First-principles data

We ran HSE06 hybrid DFT on Cd2 Hg1 S2 Se1 (P1, #1) (remark: without LO-TO splitting) and found that its highest Γ-point phonon frequency is 338 1/cm.

We ran BEEF-vdW on Ta4GeSi7 (Pmm2) (on the lattice of W4GeSi7) and found that its density of states within about 0.4 eV of the Fermi energy is 0.278 states/eV per atom.

When cubic perovskite CaNbO₃ is calculated with HSE06 hybrid DFT, the B0 is 199 GPa.

When Ca1 Pd1 Te1 (P6̄m2, #187) is calculated with AM05+SOC, the theoretical bandgap energy is 0.00 eV.